DFT results

| crystal | symmetry | case | method | remark | result |
|---|---|---|---|---|---|
| Ni at the fcc Cu Σ17(410)[001] symmetric tilt grain boundary | - | solute swapped for a Cu atom 2.7 Å from the plane of the boundary, one per 0.79 nm² of boundary area | DFT (r2SCAN) | this method missed its lab check | segregation energy relative to a substitutional site in bulk Cu (negative = favorable segregation) 0.05 eV |
| theta-Al2O3 | - | V(O), oxygen site having 3 aluminum neighbours, mean distance 1.83 Å, excess of spin-up over spin-down worth 1 μB at charge +1 and 0 μB at charge 0, charge 0 relaxed to a metastable form | HISS | one charge is never the lowest (negative U); such barriers missed their lab check, and real ones can be far lower | ΔE_b for electron capture, q = +1 (classical, from potential energy curves along the configuration coordinate) 0.81 eV; Marcus-theory energy barrier to electron capture, initial charge +1 0.60 eV; classical hole capture barrier at charge 0 from the configuration coordinate diagram 0.87 eV; Marcus-theory energy barrier to hole capture, initial charge 0 0.88 eV |
| an adatom of Ga on free-standing monolayer 2H-WSe2 | - | - | hybrid DFT (HSE06) | not checked against measurements | formation energy for q = 0 with μ_Ga = E(bulk Ga) 2.04 eV |
| In-Ga-O in the amorphous phase (In:Ga at. ratio 3:1) | - | In atom (bonded to 4 O at 2.02 to 2.10 Å), undefected host, quenched structure no. 7 | LAK on r2SCAN geometries | such values missed their lab check, which had only other elements; a learned potential made the glass | quadrupole coupling constant C_Q of ¹¹⁵In 162 MHz |
| otherwise Cl-covered Si(001)-2×1 | - | reaction I* + H* → HI(g) (recombinative desorption) at the two atoms of one dimer (Si-I and Si-H), 2.36 nm² cell | HSE06-D3(BJ)//r2SCAN+rVV10 with a ωB97M-V cluster correction | not checked against measurements | energy of the separated products relative to the initial state 3.19 eV; energy change to the adsorbed products, before desorption 2.37 eV; desorption energy of the gas-phase product 0.83 eV |
| In-Ga-O in the amorphous phase (In:Ga at. ratio 1:5) | - | In atom (bonded to 6 O; 3.52 Å from the defect) at interstitial H (charge -1; as H on metal; nearest metals Ga at 1.5 Å, Ga at 2.2 Å, Ga at 2.6 Å, Ga at 3.2 Å and Ga at 3.3 Å) | DFT (r2SCAN) | not checked against measurements; a learned potential made the glass; usually not the lowest form at this charge; without the cell's charged background, about 0.2 eV higher per unit of positive charge; with the core hole its sign may differ | initial-state In 1s core-level binding energy shift relative to the In average in the defect-free film -0.06 eV; initial-state In 1s core-level binding energy shift relative to the same atom in the defect-free structure 0.03 eV |
| hexagonal Os | P6_3/mmc, hexagonal | substitutional Ru solute on the Os site at the (0001) deformation fault (I2) | DFT (r2SCAN) | not checked against measurements | segregation energy at the site closest to the fault plane (negative = bound) -0.040 eV |
| oxygen-doped P6₃mc AlN with 1.39% substitution on the nitrogen sublattice (6.7×10²⁰ dopant atoms/cm³) | - | periodically repeated neutral dopants, lattice constants fixed at the undoped r2SCAN values, no SOC | DFT (r2SCAN) | the same calculation in HSE06 missed its lab check; the Fermi level is uncertain; the sampled k-points may miss some valleys | E_F − E_V 5.465 eV; upward shift of the absorption onset energy 0.662 eV |
| monoclinic ZrO2 | P21/c | Y on Zr's site next to interstitial H, charge -1, spin 1/2, about C1 symmetry, nucleus: Zr with 7 O at 2.14 to 2.26 Å and 1 H at 2.35 Å, with the most spin | DD-PBE0 on HSE06 geometries | this charge is never the stable one | ∫(ρ↑ − ρ↓) dV over the atom's Voronoi cell 0.352 electrons |
| S substituting for Si at the coincidence NiSi2–TiN interface (Si-terminated NiSi2(111), N-terminated TiN(111)) | - | substituting for Si 1.5 Å from the interface plane, one solute atom per 0.88 nm², matched at 7:12 surface cells, rotated by 10.9°, TiN strained by -2.8% and -2.8% | DFT (r2SCAN) | not checked against measurements; an idealized interface, with no sites tried inside the TiN | energy of the segregated solute minus that of the solute on a substitutional site in bulk NiSi2 -0.67 eV |
| cubic Y2O3 | Ia-3, cubic | vanadium incorporated on the Y sublattice, 6-coordinate Y site, mean Y–O bond length 2.28 Å, spin-only moments 2 μB (charge 0) and 3 μB (charge -1) | hybrid DFT (HSE06) | - | (0/-1) thermodynamic transition level above the valence band edge 4.08 eV; (0/-1) thermodynamic transition level below the conduction band edge 1.58 eV |
| loss of CO from adsorbed RuCl2(CO)3, giving RuCl2(CO)2* and CO*, on Al-terminated RuAl(100) already carrying 3.7 C2H5 per nm² | - | periodic surface cell of 1.07 square nanometres | optB88-vdW//rev-vdW-DF2 | the same calculation in rev-vdW-DF2 missed its lab check on clean surfaces' barriers | E_a,app (from the gas-phase reactant) -2.70 eV |
| monoclinic HfO2 | P21/c | C on O's site next to Si on Hf's site, charge -1, spin 1/2, on the O site with 4 Hf at a mean 2.20 Å, about C1 symmetry, nucleus: Si with 3 O at 1.66 to 1.74 Å and 1 C at 1.85 Å, part of the defect, 1.85 Å from the atom with the most spin | hybrid DFT (HSE06) | this charge is never the stable one | ∫(ρ↑ − ρ↓) dV over the atom's Voronoi cell 0.002 electrons; s-projected spin magnetization within the atom's PAW sphere -0.005 electrons; site-projected net spin of p character (PAW sphere) -0.004 electrons; N_d↑ − N_d↓ in the atom's PAW sphere 0.005 electrons |
| hexagonal GeO2 | - | Si(Ge), defect charge 0, C2 point symmetry | DFT (r2SCAN) | - | mean separation of the defect's silicon atom from 4 neighbouring oxygen atoms 1.627 angstrom; net integrated spin magnetization 0 μ_B |
| gas-phase dissociative electron attachment e⁻ + FeCp(SiH3)(CO)2 → Fe(SiH3)(CO)2⁻ (rearranged) + Cp | - | - | ωB97M-V//ωB97X-D3(BJ) | not checked against measurements; the double hybrid and the other functionals disagree; spin-contaminated | thermodynamic threshold energy at 0 K 2.29 eV |
| cubic ScAl | Pm-3m, cubic | Co diffusing by the vacancy mechanism, substitutional on the Al site, paired with V_Al | DFT (r2SCAN) | - | Bader charge on Co in the most stable configuration -1.69 e; magnetic moment of the cobalt atom in the minimum-energy configuration 1.56 μ_B; relaxation volume in the lowest-energy state -9.7 Å^3; shortest Co–Sc interatomic distance in the most stable configuration 2.78 angstrom; shortest Co–Al interatomic distance in the most stable configuration 3.21 angstrom |
| bare Ti(0001) | - | ordered monolayer of the carboxylic acid C13H26O2 (R-COOH → RCOO* + ½ H2, R = dodecyl), 5.39 molecules per nm², 2 per cell | optB88-vdW on rev-vdW-DF2 geometries | this kind of calculation missed its lab check; r2SCAN+rVV10's magnetism here may be an artefact; such changes were mostly too negative; noisy by about 0.05 eV; a carboxylate has bent over, and binds through its carbon too; without spin, though the layer may be magnetic | coating-induced work function change -1.35 eV |
| hydrogenated amorphous silicon carbide (a-SiC:H, 42 at.% H, Si40C44H60 cell) | - | reaction Si-CH3 + H2S → Si-SH + CH4 of one molecule with one Si-CH3 bond, at one 1.89 Å Si–C bond chosen for a low-energy product, with the attacked Si bonded to 4 C and the leaving C bonded to 3 H and 1 Si at 104°, 109° and 122° to the bond | r2SCAN on r2SCAN+rVV10 geometries | not checked against measurements; the glass is a bond-switching model | energy of the unreacted molecule adjacent to the bond vs. the isolated molecule and guest-free glass 0.30 eV |
| amorphous SiOC (9 at.% C, no H, modeled as Si42C10O64) | - | reaction Si-O + HBr → Si-Br + H-O of one molecule with one Si-O bond, at a typical Si–O–Si linkage of 129°, breaking bond 1.66 Å, target Si bonded to 3 O and 1 C, leaving O to 2 Si | rev-vdW-DF2 on r2SCAN+rVV10 geometries | the same calculation in r2SCAN+rVV10 missed its lab check on reaction energies; the glass is a bond-switching model; the attacked bond doesn't fully break | energy of the product minus that of the free molecule plus the empty glass 1.60 eV |
| amorphous In-Ga-Zn oxide (In:Ga:Zn = 1:1:4) | - | O atom (bonded to 1 In and 3 Zn; 3.74 Å from the defect) at interstitial H (charge -1; as a hydroxyl; nearest metals Zn at 2.3 Å, Zn at 2.5 Å, Zn at 2.5 Å, Zn at 2.6 Å and Zn at 2.9 Å) | HSE06 on r2SCAN geometries | such values missed their lab check; a learned potential made the glass; metals trap two of the electrons, and in HSE06 such forms are almost never as stable as charge +1; includes a lasting rearrangement of the glass | electric quadrupole coupling constant C_Q of the O-17 nucleus -2.04 MHz |
| clean β-Si3N4(0001) slab | - | band of the rock of CH3 bonded to Si (the 2nd highest in wavenumber of 3 such; 3 modes per cell) at the reacting site after the step SiMe3(NMe2) → SiMe3* + NMe2*, slab model with a cell area of 1.5 nm² | r2SCAN+rVV10 | such values missed their lab check in r2SCAN+rVV10; the product may have lower forms | lowest harmonic frequency in the band 791 cm-1; highest harmonic frequency in the band 833 cm-1 |
| α-cristobalite SiO2(101) with 4.9 single silanols per nm² | - | band of the bend of OH bonded to Ta (mixed with the antisymmetric Ta-O stretch of OH bonded to Ta; the 3rd highest in wavenumber of 3 such; one mode per cell) at the reacting site before the step Ta-O-H* + HfCl4 → Ta-O-HfCl3* + HCl (earlier: TaCl5 binds at O-H and loses Cl as HCl, then H2O replaces the grafted group's Cl with OH, releasing HCl (four times)), 1.6 nm² cell | DFT (PBEsol) | not checked against measurements | surface-normal component of the infrared intensity per cell 15 km/mol |
| TaN | P-6m2 | Sc on Ta's site, rich limits set by the pure elements or spontaneous vacancies, ignoring other compounds | RPBE on r2SCAN geometries | not checked against measurements | heat of solution of bulk scandium at the Ta-rich limit -0.12 eV; heat of solution of bulk scandium at the N-rich limit -2.01 eV |
| near-interface V_Si at the polar faces of 4H-SiC under nitrided SiO2 | - | 3.8 Å into the 4H-SiC from interface 2, the C face, (000-1), of 4H-SiC against nitrided SiO2, at a site bonded to 4 C | hybrid DFT (HSE06) | one site in one model; the defect moves or rebonds away from this site; its rebonding leaves an atom further out short of a bond; this method missed its lab check | C-13 isotropic hyperfine constant (A_iso) on the maximum-spin atom, charge state +1 123.3 MHz |